formula; system; functional; remark; result
diamond (carbon); substitutional Mg, charge 0, spin 1, about C3v symmetry, nucleus: C with 4 C at 1.54 to 1.56 Å, 2.53 Å from the atom with the most spin, mean of 3 alike; r2SCAN on HSE06 geometries; in a test radical the isotropic part was over 25% off the all-electron value; "isotropic HFCC for ¹³C 3.87 MHz; dipolar ¹³C hyperfine coupling constant T (A∥ = a_iso + 2T) -0.64 MHz"
gas-phase dissociative attachment (e + BF(NH₃) → F + B(NH₃)⁻, anion made up of weakly associated fragments); -; ωB97M-V//ωB97X-D3(BJ); not checked against measurements; thermochemical threshold at 0 K 3.63 eV
F impurity at the fcc Rh Σ9 (221)[11̄0] symmetric tilt GB; substituting for Rh, 2.31 solute atoms per nm²; DFT-r2SCAN; -; "minimum F–Rh separation 2.04 Å; net atomic charge of the F solute from Bader analysis -0.68 e; expansion normal to the boundary relative to the clean boundary -0.06 Å"
gaseous ZrCl2(OMe); name: dichloro(methoxo)zirconium; binary-encounter-Bethe (BEB) theory on Hartree-Fock orbitals with an ωB97M-V threshold; "not checked against measurements; Hartree-Fock's electronic state may differ from DFT's"; "electron-impact ionisation rate coefficient for Maxwellian electrons at kT = 2 eV 5.1e-16 m³/s; electron-impact ionisation rate coefficient for Maxwellian electrons at kT = 3 eV 3.4e-15 m³/s; electron-impact ionisation rate coefficient for Maxwellian electrons at kT = 5 eV 2e-14 m³/s; electron-impact ionisation rate coefficient for Maxwellian electrons at kT = 10 eV 1e-13 m³/s"
Si (silicon); pair made of substitutional Au and substitutional Te, net spin 1 μB at charge 0 and 0 μB at charge -1; r2SCAN + one-dimensional multiphonon theory with HSE06 coupling; "the carrier changes its orbital on the way; from an extrapolated curve; other routes probably dominate; such values missed their lab check badly, and real capture can be far faster"; direct multiphonon hole capture cross-section at 300 K, charge state -1 6.9e-23 cm²
Ru(0001) (clean surface); "reaction CHO2* + H2 → HCOOH + H* at a full inhibitor layer of HCOOH (bound by HCOOH → CHO2* + ½ H2; 7.6 per nm²), 1.57 nm² cell"; optB88-vdW//r2SCAN+rVV10; r2SCAN+rVV10 missed its lab check on layers' densities and losses; "energy barrier with respect to the adsorbed state 0.90 eV; ΔETS (vs. separated reactants) 0.72 eV; energy change of reaction from isolated reactants to adsorbed products 0.60 eV; overall reaction energy, separated reactants to separated products 1.02 eV; energy cost of desorbing the volatile by-product 0.43 eV"
2H-MoS2 (P63/mmc) with P on 2.08% of the S sites (7.7×10²⁰ cm⁻³); bulk layered crystal, periodic array of neutral dopants, at the undoped r2SCAN+rVV10 lattice, no spin-orbit coupling; TASK on r2SCAN+rVV10 geometries; the same calculation in HSE06 missed its lab check; "optical mass m_opt with the acceptors replaced by host atoms and jellium at the same hole count 0.824 mₑ; unscreened Drude plasma frequency of the pure host with equivalent jellium-compensated hole doping 1.13 eV"
gaseous LaCl2Br; name: bromodichlorolanthanum; ωB97X-D3(BJ); -; "distance from central La to ligand Cl 2.591 Å; distance between La and Br 2.736 Å; smallest Br–La–Cl valence angle 119 deg; max. bond angle Br-La-Cl 120 deg; θ(Cl–La–Cl) 119 deg"